First-principles data

AuV (space group No. 51) by optPBE-vdW → calculated band gap 0.00 eV